r²SCAN+rVV10 gives Y4GaSbTe2 (P2/m) a mean Bader charge on yttrium atoms of 1.68 e, a mean Bader charge on gallium atoms of -2.05 e, a mean Bader charge on antimony atoms of -1.82 e and a mean Bader charge on tellurium atoms of -1.43 e. r²SCAN+U gives Ba5Gd8Co4O21 (I4/m) a mean Bader charge on barium atoms of 1.53 e, a mean Bader charge on gadolinium atoms of 2.09 e, a mean Bader charge on cobalt atoms of 1.26 e and a mean Bader charge on oxygen atoms of -1.40 e. DFT (r2SCAN) gives AuAsOS (P21) a mean Bader charge on gold atoms of 0.15 e, a mean Bader charge on arsenic atoms of 1.52 e, a mean Bader charge on oxygen atoms of -1.21 e and a mean Bader charge on sulfur atoms of -0.46 e. r²SCAN+rVV10 predicts that monoclinic Ag3Cd2Cl8 (C2/m) has a mean Bader charge on silver atoms of 0.71 e, a mean Bader charge on cadmium atoms of 1.22 e and a mean Bader charge on chlorine atoms of -0.57 e. DFT (r2SCAN) predicts that hexagonal Y3Mg3IrPtCu (P-6) has a mean Bader charge on yttrium atoms of 1.60 e, a mean Bader charge on magnesium atoms of 1.36 e, a mean Bader charge on iridium atoms of -3.14 e, a mean Bader charge on platinum atoms of -2.75 e and a mean Bader charge on copper atoms of -3.01 e. DFT (r2SCAN) gives triclinic AgBi6O4(AsO4)4 (P-1) a mean Bader charge on silver atoms of 1.07 e, a mean Bader charge on bismuth atoms of 2.03 e, a mean Bader charge on arsenic atoms of 2.80 e and a mean Bader charge on oxygen atoms of -1.22 e. DFT (r2SCAN) gives monoclinic Ca3Y4S8 (C2/m) a mean Bader charge on calcium atoms of 1.47 e, a mean Bader charge on yttrium atoms of 1.91 e and a mean Bader charge on sulfur atoms of -1.51 e. r²SCAN+rVV10 predicts that monoclinic K5Mn2S6 (C2/c) has a mean Bader charge on potassium atoms of 0.82 e, a mean Bader charge on manganese atoms of 1.19 e and a mean Bader charge on sulfur atoms of -1.08 e. DFT (r2SCAN) predicts that tetragonal Zr6In2C (P4/mmm) has a mean Bader charge on zirconium atoms of 0.90 e, a mean Bader charge on indium atoms of -1.53 e and a mean Bader charge on carbon atoms of -2.33 e. DFT (r2SCAN) predicts that orthorhombic Ti3Ir2Zn2 (Cmmm) has a mean Bader charge on titanium atoms of 1.38 e, a mean Bader charge on iridium atoms of -1.62 e and a mean Bader charge on zinc atoms of -0.45 e. DFT (r2SCAN) predicts that cubic DyCu4In (F-43m) has a mean Bader charge on dysprosium atoms of 1.51 e, a mean Bader charge on copper atoms of -0.35 e and a mean Bader charge on indium atoms of -0.11 e. r²SCAN+rVV10 predicts that monoclinic NaCrSnSe4 (Pm) has a mean Bader charge on sodium atoms of 0.87 e, a mean Bader charge on chromium atoms of 1.28 e, a mean Bader charge on tin atoms of 1.40 e and a mean Bader charge on selenium atoms of -0.89 e.